Task: estimate the PW91 result for the (110) surface of zinc-blende AlAs in F-43m (6.1 Å film).
Answer: electron affinity (EA) 5.04 eV
Experiment gives AlAs (F-43m) an electron affinity of 3.5 eV (approximate value).

Task: estimate the DFT (LDA) result for wurtzite magnesium oxide (10-10) in P63mc (film thickness 11.4 Å).
Answer: electron affinity (EA) 2.91 eV
Experimentally, MgO (Fm-3m) has an electron affinity of 1 eV.

Task: estimate the PBE+D3 result for Ge2N2O (010) in Cmc21 (film thickness 5.8 Å).
Answer: electron affinity (EA) 4.66 eV

Q: What does DFT (LDA) give for SSeTeZn3 (010) in Cm (film thickness 4.1 Å)?
A: The electron affinity (EA) is 3.34 eV.

Task: estimate the RPBE result for AlAsIn2P2 (010) in Imm2 (film thickness 12.4 Å).
Answer: electron affinity (EA) 3.79 eV

Task: estimate the HSE06@PBE result for AlGaO3 (11-20) in R3c (film thickness 9.7 Å).
Answer: electron affinity (EA) 4.24 eV

Task: estimate the SCAN result for chalcopyrite zinc tin arsenide (110) (film thickness 6.2 Å).
Answer: electron affinity (EA) 4.90 eV

Q: What does DFT-PBEsol give for the (010) surface of Ta2O5 in Cmmm (13.0 Å film)?
A: The electron affinity (EA) is 4.75 eV.
Experimentally, Ta2O5 (phase not stated) has an electron affinity of 3.3 eV.

Task: estimate the DFT-PBE result for the (110) surface of NbNO in I41md (7.0 Å film).
Answer: electron affinity (EA) 4.47 eV

Q: What does DFT-HSE06 give for AsIn3Sb2 (010) in Imm2 (film thickness 20.3 Å)?
A: The electron affinity (EA) is 4.11 eV.

Q: What does AM05 give for InSeTeY (11-20) in R3m (film thickness 8.4 Å)?
A: The electron affinity (EA) is 3.04 eV.

Task: estimate the vdW-DF2 result for a (11-20)-oriented surface of cesium nickel chloride (CsNiCl3) in P63/mmc (film thickness 10.6 Å).
Answer: electron affinity (EA) 4.83 eV

Task: estimate the PBEsol+D3(BJ) result for ordered Ge0.5Si0.5O2 (100) in Cmmm (film thickness 6.1 Å).
Answer: electron affinity (EA) 5.17 eV

Q: What does DFT-HSE06 give for Ge3SSeTe (010) in Cm (film thickness 4.0 Å)?
A: The electron affinity (EA) is 3.81 eV.

Q: What does DFT-PBEsol give for ordered Ga0.4Al0.6P (010) in Cm (film thickness 3.9 Å)?
A: The electron affinity (EA) is 3.85 eV.

Q: What does DFT-PBEsol give for β-silicon nitride (0001) in P63/m (film thickness 4.4 Å)?
A: The electron affinity (EA) is 4.63 eV.
In experiments on Si3N4 (amorphous), the electron affinity is 2.1 eV.

Task: estimate the DFT-PBE result for the (001) surface of open-framework Si (Si24) in Cmcm (12.7 Å film, hydrogen-capped).
Answer: electron affinity (EA) 3.86 eV

Task: estimate the RPBE result for ordered ZnS0.75Te0.25 (11-20) in P3m1 (film thickness 9.8 Å).
Answer: electron affinity (EA) 3.32 eV

Q: What does DFT-PBEsol give for t-zirconium dioxide (100) (film thickness 9.0 Å)?
A: The electron affinity (EA) is 2.13 eV.
Measurements on ZrO2 (phase not stated) find an electron affinity of 2.4 eV.

Q: What does DFT-r2SCAN give for NaS2Yb (11-20) in R-3m (film thickness 7.7 Å) (remark: 4f levels left out)?
A: The electron affinity (EA) is 2.31 eV.

Q: What does DFT-PBEsol give for ordered Si0.5Ge0.25Sn0.25 (11-20) in R3m (H-capped slab of thickness 10.2 Å)?
A: The electron affinity (EA) is 3.61 eV.

Q: What does DFT-r2SCAN give for a slab model of the (010) surface of indium(I) iodide (InI) (ca. 12 Å thick, outermost indium exchanged for sodium)?
A: The electron affinity (EA) is 2.46 eV.

Q: What does DFT-PBEsol give for cristobalite-like germanium diselenide (110) in I-42d (film thickness 10.2 Å)?
A: The electron affinity (EA) is 4.68 eV.

Task: estimate the LAK result for a 2D form of Bi2GeTe4 in R-3m (2 layers thick).
Answer: electron affinity (EA) 4.04 eV